Computed values

orthorhombic NbOCl₂ (space group Pmn2₁), gap: HSE06, wavelength: 589, thickness: 500 | an independent-particle absorption spectrum (r²SCAN, shifted to HSE06's gap) | calculated height of the onset of absorption above the band gap 0.18 eV | refractive index at 589 nm 2.39 | birefringence at 589 nm 0.752